Q: What does r2SCAN+rVV10 give for GeSi3 (space group P-4m2)?
A: The mass density is 3.16 g/cc, the energy relative to competing phases is 7 meV/atom and the cohesive energy (E_coh) is 4.62 eV atom⁻¹.

Q: What does r²SCAN give for CsNO2 (cesium nitrite) (space group P42/ncm, tetragonal)?
A: The mass density is 3.74 g/cc and the cohesive energy (E_coh) is 3.77 eV atom⁻¹.
Experiment gives CsNO2 (cubic, Pm-3m) a density of 3.5 g/cm³.

Task: estimate the r2SCAN+rVV10 result for B5AsP4 (space group I-4m2).
Answer: mass density 3.50 g/cc, energy relative to competing phases 13 meV/atom and cohesive energy (E_coh) 5.28 eV atom⁻¹

Q: What does r²SCAN give for GaCo2N3 (space group Imm2, orthorhombic)?
A: The mass density is 6.07 g/cc, the energy relative to competing phases is 245 meV/atom, the cohesive energy (E_coh) is 4.42 eV atom⁻¹ and the density of states at the Fermi level is 0.22 per eV per atom.

Task: estimate the r2SCAN+U result for W12CuY11O48 (space group C2/m, monoclinic).
Answer: mass density 7.13 g/cc and energy relative to competing phases 106 meV/atom

Q: What does r²SCAN give for TbScPd (space group I41/amd)?
A: The mass density is 7.73 g/cc, the energy relative to competing phases is 39 meV/atom and the density of states at the Fermi level is 0.46 per eV per atom.

Task: estimate the r²SCAN result for ThLaGe2 (space group Cmcm, orthorhombic).
Answer: mass density 7.61 g/cc, energy relative to competing phases 45 meV/atom, cohesive energy (E_coh) 5.29 eV atom⁻¹ and density of states at the Fermi level 0.43 per eV per atom

Task: estimate the r²SCAN result for Sr2Ta2O7 (space group Pnnm).
Answer: mass density 6.78 g/cc and cohesive energy (E_coh) 6.89 eV atom⁻¹

Task: estimate the r²SCAN result for Ta5S2 (space group I4/mmm, tetragonal).
Answer: mass density 13.24 g/cc, energy relative to competing phases 43 meV/atom, cohesive energy (E_coh) 7.12 eV atom⁻¹ and density of states at the Fermi level 0.44 per eV per atom

Q: What does r²SCAN give for CsBaIr4As4 (space group P4/mmm)?
A: The mass density is 9.74 g/cc, the energy relative to competing phases is 13 meV/atom, the cohesive energy (E_coh) is 4.92 eV atom⁻¹ and the density of states at the Fermi level is 0.57 per eV per atom.

Task: estimate the GGA-PBEsol result for VBO4 (space group I-4, tetragonal).
Answer: mass density 2.32 g/cc and energy relative to competing phases -8 meV/atom

Task: estimate the r2SCAN+rVV10 result for CsC7Bi3 (space group P-6, hexagonal).
Answer: mass density 5.46 g/cc, cohesive energy (E_coh) 5.72 eV atom⁻¹ and density of states at the Fermi level 0.35 per eV per atom

Task: estimate the r2SCAN+rVV10 result for ZnCdAsI (space group Pna21, orthorhombic).
Answer: mass density 5.31 g/cc, energy relative to competing phases 17 meV/atom and cohesive energy (E_coh) 2.25 eV atom⁻¹

Q: What does r2SCAN+rVV10 give for CsGaRhRuO6 (space group C2221)?
A: The mass density is 5.14 g/cc, the energy relative to competing phases is 56 meV/atom and the cohesive energy (E_coh) is 4.79 eV atom⁻¹.

Task: estimate the r²SCAN result for LaCu4Ag (space group F-43m).
Answer: mass density 8.71 g/cc, energy relative to competing phases 9 meV/atom, cohesive energy (E_coh) 3.88 eV atom⁻¹ and density of states at the Fermi level 0.42 per eV per atom

Q: What does r2SCAN+U give for Pt2CeO4 (space group I41/a, tetragonal)?
A: The mass density is 11.07 g/cc, the energy relative to competing phases is 42 meV/atom and the density of states at the Fermi level is 0.85 per eV per atom.